Computed values

According to r2SCAN+U, CrAlIn$_2$O$_6$ [R3, No. 146] has a spontaneous polarisation of 73.4 μC/cm², a switching barrier upper bound of 46.0 meV/atom, a polar well depth upper bound of 40.5 meV/atom, an ideal switching field upper bound of 25.6 MV/cm and a non-polar reference's energy above the crystal of 40.5 meV/atom.

At the r2SCAN+U level, SrNiF4 [Cmc21] shows a spontaneous polarisation of 12.5 μC/cm², a switching barrier upper bound of 39.5 meV/atom, a polar well depth upper bound of 39.5 meV/atom, an ideal switching field upper bound of 57.9 MV/cm and a non-polar reference's energy above the crystal of 39.5 meV/atom.

According to r2SCAN meta-GGA, TTCP (Ca$_4$O$_9$P$_2$) has a spontaneous polarisation of 9.9 μC/cm², a switching barrier upper bound of 9.7 meV/atom, a polar well depth upper bound of 8.2 meV/atom, an ideal switching field upper bound of 26.3 MV/cm and a non-polar reference's energy above the crystal of 9.7 meV/atom.

According to r2SCAN+rVV10, chalcopyrite GaAgSe$_2$ has a spontaneous polarisation of 0.0 μC/cm².